reactant complex of the gas-phase protolysis Nb(N(CH3)2)5 + CH3CH(CH3)OH → Nb(CH3CH(CH3)O)(N(CH3)2)4 + HN(CH3)2, multiplicity = 1; ωB97X-D3(BJ); r_H–N (bond formed during the reaction) 2.55 Å; Mayer bond order for the hydrogen–nitrogen bond established in the course of the reaction 0.00
reactant complex of the gas-phase reaction Ta(N(CH3)2)5 + SiH3OH → Ta(N(CH3)2)4(OSiH3) + HN(CH3)2, singlet; second reactant: a molecular model of a lone silanol, in its smallest model; surface modeled: silica; ωB97X-D3(BJ); r_H–N (bond formed during the reaction) 2.57 Å; Mayer bond order for the hydrogen–nitrogen bond established in the course of the reaction 0.00
the product complex of the gas-phase protolysis Sc(N(CH3)2)3 + HCOOH → Sc(N(CH3)2)2(HCOO) + HN(CH3)2, singlet; ωB97X-D3(BJ); r_H–N (bond formed during the reaction) 1.02 Å; Mayer bond order for the hydrogen–nitrogen bond established in the course of the reaction 0.94
the transition state of the gas-phase protolysis Mo((CH3)3CN)2(N(CH3)2)2 + CH3CH(CH3)OH → Mo(CH3CH(CH3)O)((CH3)3CN)2(N(CH3)2) + HN(CH3)2, singlet path; ωB97X-D3(BJ); forming H–N bond length 1.42 Å; MBO of the forming H–N bond 0.27
transition state of the gas-phase protolysis Ti(N(CH3)2)2Cl2 + N2H4 → Ti(N(CH3)2)(NH2NH)Cl2 + HN(CH3)2, via the spin-singlet route; ωB97X-D3(BJ); forming H–N bond length 1.40 Å; MBO of the forming H–N bond 0.35
product adduct Ta(N(CH₃)₂)4(HCOO)···HN(CH₃)₂ of the gas-phase protolysis of Ta(N(CH₃)₂)5 by HCOOH, multiplicity = 1; ωB97X-D3(BJ); r_H–N (bond formed during the reaction) 1.03 Å; Mayer bond order for the hydrogen–nitrogen bond established in the course of the reaction 0.90
intermediate of the gas-phase addition MoO2(acac)2 + NH3 → Mo(NH2O)(acac)2(OH), singlet, whose only reacting bonds are the old H-N and the new N-O; acac: acetylacetonate; ωB97X-D3(BJ); H–N separation for the bond that undergoes scission in the reaction 1.03 Å; MBO(H–N) for the bond broken during the reaction 0.94; r_H–O (bond formed during the reaction) 3.59 Å; Mayer bond order for the hydrogen–oxygen bond established in the course of the reaction 0.00; r_N–O (bond formed during the reaction) 1.39 Å; Mayer bond order for the nitrogen–oxygen bond established in the course of the reaction 1.06
product complex of the gas-phase protolysis Ta((CH3)3CN)(N(CH3)2)3 + N2H4 → Ta((CH3)3CN)(N(CH3)2)2(NH2NH) + HN(CH3)2, multiplicity = 1; ωB97X-D3(BJ); r_H–N (bond formed during the reaction) 1.02 Å; Mayer bond order for the hydrogen–nitrogen bond established in the course of the reaction 0.95
the transition state of the gas-phase protolysis Ti(N(CH3)2)3Cp + HI → Ti(N(CH3)2)2CpI + HN(CH3)2, singlet path, step 2 of 2; ωB97X-D3(BJ); r_H–N (bond formed during the reaction) 1.01 Å; Mayer bond order for the hydrogen–nitrogen bond established in the course of the reaction 0.93